{"compound": "wurtzite AlN", "space_group": "P63mc", "system": "B on Al's site next to Be on Al's site, in its lowest form at each charge", "method": "DD-r²SCAN", "remark": "not checked against measurements", "lowest principal value of the force dipole tensor at defect charge q = 0 (positive when it dilates the crystal) [eV]": -18.0, "intermediate eigenvalue of the elastic dipole tensor in charge state 0 (positive for lattice expansion) [eV]": -16.3, "largest principal value of the elastic dipole tensor in charge state 0 (positive for lattice expansion) [eV]": -10.9}